Calculated properties

According to DFT (r2SCAN), gadolinium orthoarsenate [P4/nbm] has a volume of 12.0 A^3/atom.
At the B3LYP level, Zn₈Be₈TiGe₁₅N₃₂ [P-4] shows a formation energy of -0.41 eV atom⁻¹.
At the DFT (r2SCAN) level, Hf₆O [R-3] shows a formation energy of -0.87 eV atom⁻¹.
At the DFT (r2SCAN) level, Li2Tl [P6/mmm] shows a formation energy of -0.24 eV atom⁻¹.
At the r2SCAN+rVV10 level, Ca3Cd2As2Se2 [R-3m] shows a calculated band gap of 1.56 eV.
At the hybrid DFT (HSE06) level, Li₃Mg₂NbO₆ [Fddd] shows a calculated band gap of 5.42 eV.
At the hybrid DFT (HSE06) level, Ac₂Zr₂O₇ [Imma] shows a calculated band gap of 5.19 eV.
At the DFT (r2SCAN) level, Ni₈In₇SnO₂₄ [R3] shows a magnetization M of 0.23 μB/atom.
At the r2SCAN+rVV10, against HSE06's band edges level, a hydrogen interstitial in orthorhombic antimony(III) selenide shows a donor transition level below the conduction band minimum of 0.48 eV, an acceptor energy level E_A measured from the top of the valence band of 0.93 eV, a distance of the deepest charge transition level from the closer band edge of 0.48 eV and an E_f(H_i⁺, E_F = E_VBM) of 0.37 eV.
At the the study of doping limits (r2SCAN+rVV10, against HSE06's band edges) level, CsScTeSe [P-3m1] shows a p-type doping limit relative to the valence band maximum of -0.86 eV and an n-type Fermi-level pinning position below the conduction band edge of -0.11 eV.
At the DFT (r2SCAN) level, HfZr₂Ni₂ [Pnnm] shows an incompressibility of 129 GPa.
At the DFT (r2SCAN) level, NaInSeS [R3m] shows a formation energy of -1.05 eV atom⁻¹.
According to DFT (r2SCAN), Li₃Mn₃O₈ [R-3m] has an energy relative to the most stable decomposition products of 76 meV atom⁻¹ and a density of states at the Fermi level of 0.41 per eV per atom.
According to hybrid DFT (HSE06), Rb15Ga(BF4)Br15 [R3m] has a calculated band gap of 4.75 eV.
At the DFT (r2SCAN) level, AgTaMoS₄ [Cmcm] shows a mass per unit volume of 6.26 g/cm^3, an energy relative to the most stable decomposition products of 8 meV atom⁻¹ and a cohesion energy of 4.97 eV atom⁻¹.
At the DFT (r2SCAN) level, Ti₃MoC₄ [Cmmm] shows a formation energy of -0.77 eV atom⁻¹.
At the DFT (r2SCAN) level, CaSc₂Zr₆C₄O₈ [P-3m1] shows a formation energy of -2.49 eV atom⁻¹.
According to hybrid DFT (HSE06), RbZnSb [P6₃/mmc] has a calculated min. direct gap of 1.26 eV and a calculated band-gap energy (incl. SOC) of 1.05 eV.
According to RPBE, a Zn₄NiS₅(210) slab [I-4] (remark: relaxed again into space group C2) has a DFT-RPBE adsorption energy E_ads of H of 0.11 eV.
According to DFT (r2SCAN), a (110)-oriented surface of Rb₄SrO₂(O₂) [Cccm] has an E_surf of 0.37 J/m^2.
According to DFT (r2SCAN), CsLa₄Al₂Si₈ [P-3m1] has an incompressibility of 61 GPa.
According to r2SCAN+rVV10, a MgZn₂Cl₆(312) slab [I2₁2₁2₁] has an E_surf of 0.31 J/m^2.
At the DFT (r2SCAN) level, Hf₁₁Sn₂N₁₀ [P6₃/mmc] shows an incompressibility of 202 GPa.
According to r2SCAN+D4, neodymium tritelluride [P2₁/m] has a mass per unit volume of 6.27 g/cm^3, an energy relative to the most stable decomposition products of 178 meV atom⁻¹ and a density of states at the Fermi level of 0.59 per eV per atom.
According to DFT (r2SCAN), LaHf₂NbN₄ [R-3m] has a formation energy of -1.65 eV atom⁻¹.
According to DFT (r2SCAN), an In₂Si₄O₉(0001) slab [P6₃/m] has an E_surf of 0.90 J/m^2.
According to r2SCAN+rVV10, NaTlF₄ [P4/mmm] has a volume of 12.7 A^3/atom.
At the PBE0 level, Ca₁₈Mg₅PtO₂₄ [P-1] shows a mass per unit volume of 3.82 g/cm^3 and an energy relative to the most stable decomposition products of 104 meV atom⁻¹.
At the DFT (r2SCAN) level, V₂W₄O₁₇ [P1] shows a magnetization M of 0.00 μB/atom.
At the DFT (r2SCAN) level, BaCdO2 [Pnma] shows a formation energy of -2.05 eV atom⁻¹.
According to hybrid DFT (HSE06), CuSiAsS [R3m] has a formation energy of -0.38 eV atom⁻¹.
According to DFT (r2SCAN), Ba4AcIn2SnO10 [P4/mmm] has a formation energy of -2.56 eV atom⁻¹.